First-principles data

When WMo7 (Im-3m) (-1% [001] uniaxial strain) is calculated with MACE-MPA-0 (machine-learned potential), the strain-induced change in total energy is 2.050 meV atom⁻¹ and the uniaxial stress (+ tensile, − compressive) is -4.169 GPa.
We ran rSCAN on tetrairon nitride (Pm-3m) (+0.5% [001] uniaxial strain) (remark: doubtful) and found that its strain-induced change in total energy is 0.206 meV atom⁻¹ and its uniaxial stress (+ tensile, − compressive) is 1.177 GPa.
We ran optB88-vdW on tantala (C2/m) (biaxial ε∥ = -1.5%, (001) plane) and found that its strain-induced change in total energy is 7.966 meV atom⁻¹ and its mean biaxial stress (tension positive) is -6.422 GPa.
When ZrNiSi2 (Pmn21) (+1% biaxial strain in the (001) plane) is calculated with MACE-MPA-0 (machine-learned potential), the strain-induced change in total energy is 2.262 meV atom⁻¹ and the mean biaxial stress (tension positive) is 2.529 GPa.
We ran PBE+D3(BJ) on trigonal indium(III) sulfide (P-3m1) (biaxial ε∥ = +1%, (0001) plane) and found that its strain-induced change in total energy is 1.845 meV atom⁻¹ and its mean biaxial stress (tension positive) is 1.335 GPa.
When spinel cadmium indate (biaxial ε∥ = +0.8%, (001) plane) is calculated with SevenNet-l3i5 (machine-learned potential), the strain-induced change in total energy is 0.807 meV atom⁻¹ and the mean biaxial stress (tension positive) is 1.112 GPa.
We ran PET-OMAD-S (machine-learned potential) on Pt2BaS3 (P41212) (biaxial ε∥ = +1.6%, (001) plane) and found that its strain-induced change in total energy is 3.002 meV atom⁻¹ and its mean biaxial stress (tension positive) is 1.273 GPa.
When indium metaphosphate (Cc) (biaxial ε∥ = -1%, (001) plane) is calculated with DFT-PBE, the strain-induced change in total energy is 1.265 meV atom⁻¹ and the mean biaxial stress (tension positive) is -1.152 GPa.
When Zn2HfSnO6 (R3) (-1.5% uniaxial strain along [0001]) is calculated with DFT-PBE, the strain-induced change in total energy is 1.603 meV atom⁻¹, the uniaxial stress (+ tensile, − compressive) is -2.676 GPa and the hole conductivity effective mass (directional harmonic mean) is 4.746 m₀.
When baddeleyite-type NbNO (P21/c) (-1.5% [001] uniaxial strain) is calculated with DFT-PBE, the strain-induced change in total energy is 2.965 meV atom⁻¹ and the uniaxial stress (+ tensile, − compressive) is -5.583 GPa.
When Cs2RbBiF6 (Fm-3m) (-0.8% biaxial strain in the (001) plane) is calculated with DFT-PBE, the strain-induced change in total energy is 0.965 meV atom⁻¹ and the mean biaxial stress (tension positive) is -0.519 GPa.
When NiCoFeMn (Pmm2) (biaxial ε∥ = +0.8%, (001) plane) is calculated with DFT-PBEsol (remark: doubtful), the strain-induced change in total energy is 2.299 meV atom⁻¹.
We ran SevenNet-0 (machine-learned potential) on In5Ag4Au3 (Cm) (biaxial ε∥ = -0.75%, (010) plane) and found that its strain-induced change in total energy is 0.541 meV atom⁻¹ and its mean biaxial stress (tension positive) is -0.543 GPa.
We ran MACE-MPA-0 (machine-learned potential) on ZnCd2MgO4 (P3m1) (biaxial ε∥ = -0.5%, (11-20) plane) and found that its strain-induced change in total energy is 0.333 meV atom⁻¹ and its mean biaxial stress (tension positive) is -0.729 GPa.
We ran MACE-MPA-0 (machine-learned potential) on FeVN2 (P-4m2) (uniaxial [100] strain of -3%, laterally clamped) and found that its strain-induced change in total energy is 7.209 meV atom⁻¹ and its uniaxial stress (+ tensile, − compressive) is -8.016 GPa.
We ran PET-OMAD-S (machine-learned potential) on PtTi3Si4 (Pm) (biaxial ε∥ = -1%, (001) plane) and found that its strain-induced change in total energy is 1.840 meV atom⁻¹ and its mean biaxial stress (tension positive) is -2.008 GPa.
We ran DFT-r2SCAN on MoW2NbSi8 (Cmmm) (biaxial ε∥ = -3%, (100) plane) and found that its strain-induced change in total energy is 48.12 meV atom⁻¹ and its mean biaxial stress (tension positive) is -20.18 GPa.
We ran MACE-MPA-0 (machine-learned potential) on W2Nb (Fmmm) (biaxial ε∥ = +1.6%, (001) plane) and found that its strain-induced change in total energy is 11.53 meV atom⁻¹ and its mean biaxial stress (tension positive) is 6.624 GPa.
When ThCr2Si2-type Ru2BaAs2 (I4/mmm) (biaxial ε∥ = -0.75%, (001) plane) is calculated with PET-MAD-S 1.6 (machine-learned potential), the strain-induced change in total energy is 1.241 meV atom⁻¹ and the mean biaxial stress (tension positive) is -1.239 GPa.
We ran PBE+D3(BJ) on InTe (P-6m2) (+1.5% biaxial strain in the (0001) plane, other dimensions held) and found that its strain-induced change in total energy is 2.605 meV atom⁻¹ and its mean biaxial stress (tension positive) is 0.936 GPa.
We ran rigid-ion Morse (force field) on tetragonal rutile stannic oxide (biaxial ε∥ = +2%, (001) plane) and found that its strain-induced change in total energy is 11.69 meV atom⁻¹ and its mean biaxial stress (tension positive) is 7.590 GPa.
We ran rigid-ion Morse (force field) on ilmenite-type calcium tin oxide (-0.5% [0001] uniaxial strain) and found that its strain-induced change in total energy is 0.147 meV atom⁻¹ and its uniaxial stress (+ tensile, − compressive) is -0.732 GPa.
When a freestanding sheet of ReMo2NbS8 (+2% in-plane biaxial strain) is calculated with GFN1-xTB (tight binding), the strain-induced change in total energy is 7.174 meV atom⁻¹ and the average in-plane stress σ2D (+ tensile, − compressive) is 1.837 N/m.
We ran PET-OMat-S (machine-learned potential) on Si3C2Sn (P3m1) (-1.2% biaxial strain in the (0001) plane) and found that its strain-induced change in total energy is 2.785 meV atom⁻¹ and its mean biaxial stress (tension positive) is -2.346 GPa.
We ran DFT-PBE on In6SbAs5 (P3m1) (-2% [0001] uniaxial strain) and found that its strain-induced change in total energy is 3.127 meV atom⁻¹ and its uniaxial stress (+ tensile, − compressive) is -1.595 GPa.
When Cd2MgSeTe2 (Cm) (+1.5% [010] uniaxial strain) is calculated with r²SCAN+D4, the strain-induced change in total energy is 0.877 meV atom⁻¹ and the uniaxial stress (+ tensile, − compressive) is 0.599 GPa.
We ran Stillinger-Weber (force field) on 10H-zinc sulphide (+1.6% biaxial strain parallel to (10-10), zero out-of-plane strain) and found that its strain-induced change in total energy is 4.961 meV atom⁻¹ and its mean biaxial stress (tension positive) is 2.379 GPa.
We ran SevenNet-l3i5 (machine-learned potential) on LiInO (P4/mmm) (biaxial ε∥ = -0.75%, (001) plane) and found that its strain-induced change in total energy is 0.916 meV atom⁻¹ and its mean biaxial stress (tension positive) is -1.478 GPa.
When Hf2BiKO6 (Pmm2) (+3% [010] uniaxial strain) is calculated with DFT-PBE, the strain-induced change in total energy is 7.019 meV atom⁻¹ and the uniaxial stress (+ tensile, − compressive) is 5.157 GPa.
When ZnCd3S4 (Cm) (+1.2% [100] uniaxial strain) is calculated with MACE-MPA-0 (machine-learned potential), the strain-induced change in total energy is 0.578 meV atom⁻¹ and the uniaxial stress (+ tensile, − compressive) is 0.636 GPa.
We ran DFT-PBEsol on vanadium dioxide(R) (+2.4% biaxial strain parallel to (001), zero out-of-plane strain) (remark: doubtful) and found that its strain-induced change in total energy is 17.34 meV atom⁻¹.
We ran rigid-ion Morse (force field) on GeSi2O6 (C2) (biaxial ε∥ = -0.8%, (001) plane) and found that its strain-induced change in total energy is 0.422 meV atom⁻¹ and its mean biaxial stress (tension positive) is -0.614 GPa.